Crystal	Symmetry	Method	Effective mass of electrons [m0]
Cd4ZnSeS4	Cm	PW91	0.11